We ran scalar-relativistic r2SCAN on the Cs–Bi pair (neutral atoms, isolated) (state: lowest found, ratio: interaction energy / unscreened nuclear repulsion energy) (remark: not checked against measurements) and found that its screening function at r = 0.9 Å is 0.00863, its screening function at r = 1 Å is 0.00617 and its screening function at r = 1.1 Å is 0.00446.
When the perovskite modification of NdLuO3 (orthorhombic Pnma, fully relaxed, pseudocubic setting with a ≤ b ≤ c) is calculated with DFT (LDA) (remark: not checked against measurements), the average cation–anion–cation bond angle between linked octahedra is 140.3 degrees and the largest deviation of α, β or γ from 90° is 2.5 degrees.
When the reaction B-O + H2O → B-OH + H-O of one molecule with one B-O bond in borophosphosilicate glass with three B and two P to 14 Si (modelled as Si28B6P4O75) (at one 1.35 Å bond picked as typical, with the attacked B bonded to 3 O, and the leaving O to 1 B and 1 Si at an angle of 142° to the bond) is calculated with PBE0-D3(BJ) on r2SCAN+rVV10 geometries (remark: barely checked against measurements; the glass is a bond-switching model; probably about 0.2 eV too low, to judge by coupled cluster on molecules), the reaction barrier measured from the free molecule and the empty glass is 0.83 eV and the E_TS − E(lowest state of the molecule beside the bond) is 1.27 eV.
When the gas-phase dissociative ionization e⁻ + Zr(MeCp)2(OMe) → Zr(MeCp)2 + OCH3⁺ (rearranged) + 2 e⁻ is calculated with ωB97M-V//ωB97X-D3(BJ) (remark: not checked against measurements), the thermochemical threshold at 0 K is 11.98 eV.